First-principles data

We ran r2SCAN+rVV10 on a coherent epitaxial Pt film on Au(110) (2-layer film) (remark: two layers have merged into one denser, buckled layer) and found that its work function (WF) is 5.83 eV, its d_min(first layer–Au_sub) is 2.81 Å, its first-layer Bader charge per atom is -0.06 e, its magnitude of the Hirshfeld spin moment per top-layer atom is 0.00 μ_B and its top-layer εd relative to EF is -2.42 eV. We ran rev-vdW-DF2 on OH adlayer on the Al-terminated Al3Ti (110) facet (lateral cell area: 1.4 nm²) and found that its work function at an adsorbate density of 0.7 nm⁻² is 4.11 eV and its average QTAIM (Bader) charge per adsorbate at 0.7 nm⁻² is -0.96 e. When a free-standing (110) slab, 0.99 nm thick, of tetragonal CuAl2 (I4/mcm) (9-atomic-layer slab with two Al-terminated surfaces, each cleaved 1.35 Å above the underlying Al layer, top side carrying an ordered H adlayer of 4.9 × 10¹⁴ atoms/cm²) is calculated with PBEsol on rescaled r2SCAN geometries (remark: this method missed its lab check on elements' work functions), the WF (avg. of top and bottom faces) is 4.36 eV. We ran r2SCAN+rVV10 on a bare W(110) surface (A = 0.85 nm² per surface cell) and found that its work function (WF) is 4.93 eV. We ran rev-vdW-DF2 on CN adlayer on the Si-terminated NiSi2 (111) facet (lateral cell area: 1.15 nm²) (remark: the surface itself rearranges; at best metastable in rev-vdW-DF2; lies above a mixture of thinner and denser layers in rev-vdW-DF2; may be far too high, as forms that rebuild the surface were set aside) and found that its work function at an adsorbate density of 13.0 nm⁻² is 7.97 eV, its average QTAIM (Bader) charge per adsorbate at 13.0 nm⁻² is -1.42 e, its work function at an adsorbate density of 13.9 nm⁻² is 8.33 eV and its average QTAIM (Bader) charge per adsorbate at 13.9 nm⁻² is -1.38 e. When Cl-covered Al(110) at a coverage of 2.2 Cl atoms/nm², starting from the clean surface (A = 0.90 nm² per surface cell) is calculated with r2SCAN+rVV10 (remark: this method missed its lab check on level shifts), the work function (WF) is 5.12 eV and the Φ(modified) − Φ(unmodified) is 0.94 eV. We ran r2SCAN+rVV10 on O-covered Ru(10-10) at a coverage of 17.4 O atoms/nm², starting from the clean surface (A = 0.92 nm² per surface cell) (remark: a rebuilt layer, which a real surface needn't reach; r2SCAN+rVV10's magnetism here may be an artefact; this method missed its lab check on level shifts) and found that its work function (WF) is 6.09 eV and its Φ(modified) − Φ(unmodified) is 1.23 eV. When initially clean NiSi(010) (Pnma setting, b the shortest axis) after adsorption of 3.5 Br/nm² (A = 1.13 nm² per surface cell) is calculated with r2SCAN+rVV10 (remark: a rebuilt layer, which a real surface needn't reach; the starting surface has a lower form), the work function (WF) is 5.18 eV and the Φ(modified) − Φ(unmodified) is 0.39 eV. We ran rev-vdW-DF2 on CH3CH(CH2)CH3 adsorbed on Al/Sc-terminated Al3Sc(111) (lateral cell area: 1.16 nm²) (remark: the surface itself rearranges; a forced packing, past saturation) and found that its work function at an adsorbate density of 6.0 nm⁻² is 3.55 eV and its average QTAIM (Bader) charge per adsorbate at 6.0 nm⁻² is -0.74 e. We ran rev-vdW-DF2 on an adlayer of atomic Cl on Cu(111) (0.9 nm² cell) (remark: at best metastable in rev-vdW-DF2; lies above a mixture of thinner and denser layers in rev-vdW-DF2) and found that its work function at an adsorbate density of 11.1 nm⁻² is 6.61 eV and its average QTAIM (Bader) charge per adsorbate at 11.1 nm⁻² is -0.40 e. We ran rev-vdW-DF2 on a layer of adsorbed SiH3 on Si-terminated TiSi(210) (lattice parameters b < c < a) (lateral cell area: 0.97 nm²) and found that its work function at an adsorbate density of 8.2 nm⁻² is 4.55 eV and its average QTAIM (Bader) charge per adsorbate at 8.2 nm⁻² is -0.22 e. When initially clean TiN(100) with 8.4 nm⁻² N exchanged for O (A = 0.71 nm² per surface cell) is calculated with rev-vdW-DF2//r2SCAN+rVV10, the work function (WF) is 2.83 eV and the Φ(modified) − Φ(unmodified) is -0.35 eV. When an adlayer of C2H5 on Mo(110) (1.12 nm² cell) is calculated with rev-vdW-DF2, the work function at an adsorbate density of 3.6 nm⁻² is 3.19 eV, the average QTAIM (Bader) charge per adsorbate at 3.6 nm⁻² is -0.55 e, the work function at an adsorbate density of 4.5 nm⁻² is 3.10 eV, the average QTAIM (Bader) charge per adsorbate at 4.5 nm⁻² is -0.55 e, the work function at an adsorbate density of 5.3 nm⁻² is 3.13 eV and the average QTAIM (Bader) charge per adsorbate at 5.3 nm⁻² is -0.54 e. We ran RPBE on rescaled r2SCAN geometries on a free-standing 1.78 nm thick (111) film of Ir (Fm-3m) (8 atomic layers, with 7.8 O atoms/nm² adsorbed in an ordered layer on the top face) (remark: this method missed its lab check on elements' work functions) and found that its WF (avg. of top and bottom faces) is 5.60 eV. We ran RPBE on rescaled r2SCAN geometries on a free-standing (110) slab, 0.64 nm thick, of cubic IrAl (Pm-3m) (slab of 3 atomic layers, ordered Cl adlayer (7.9 atoms/nm²) on the top surface) (remark: this method missed its lab check on elements' work functions) and found that its WF (avg. of top and bottom faces) is 5.04 eV. When an adlayer of CH3O on Si-terminated NbSi2(10-12) (1.53 nm² cell) is calculated with rev-vdW-DF2 (remark: the surface itself rearranges), the work function at an adsorbate density of 7.8 nm⁻² is 2.75 eV, the average QTAIM (Bader) charge per adsorbate at 7.8 nm⁻² is -0.83 e, the work function at an adsorbate density of 8.5 nm⁻² is 2.76 eV, the average QTAIM (Bader) charge per adsorbate at 8.5 nm⁻² is -0.83 e, the work function at an adsorbate density of 9.1 nm⁻² is 2.68 eV and the average QTAIM (Bader) charge per adsorbate at 9.1 nm⁻² is -0.82 e.